{"formula": "rhombohedral ordered In0.2Ga0.8P(11-20) surface", "sg": "R3m", "case": "7.8 Å thick", "xc": "MACE-MPA-0 (machine-learned potential)", "surface energy γ [J m⁻²]": 0.63}
{"formula": "monoclinic AgAuK4Sb2", "sg": "C2/m", "xc": "SCAN", "remark": "doubtful: it includes the strain energy of another functional's geometry", "E_form [eV/atom]": -0.55}
{"formula": "rhombohedral Mn2PSbSe6", "sg": "R3", "case": "two-dimensional crystal, 2-layer", "xc": "DFT (LDA)", "remark": "doubtful", "work function [eV]": 4.69}
{"formula": "InAlO3", "sg": "R3m", "case": "(11-20) surface, 9.8 Å film", "xc": "DFT-PBE", "⟨dNN⟩ [Å]": 1.909, "slab thickness d between the centres of the outermost atoms [Å]": 8.801, "shortest interatomic contact [Å]": 1.726}
{"formula": "Pt", "sg": "Fm-3m", "case": "Pd substituting for Pt, 1 in 27", "xc": "DFT (r2SCAN)", "length of lattice vector a [Å]": 3.942, "average of the 12 shortest interatomic distances from the doping site [Å]": 2.782, "relative change in mean atomic volume [%]": -0.115}
{"formula": "K2SnTe3", "sg": "Cmce", "xc": "DFT-PBE", "E_form [eV/atom]": -0.69}
{"formula": "orthorhombic cadmium orthostannate(0 1 0) surface", "sg": "Pbam", "case": "5.0 Å thick", "xc": "SevenNet-l3i5 (machine-learned potential)", "surface energy γ [J m⁻²]": 0.76}
{"formula": "monoclinic PtS8SnZr2", "sg": "C2/m", "case": "two-dimensional crystal, layer number N = 1", "xc": "PBE0@PBE", "E_vac − E_VBM [eV]": 7.30}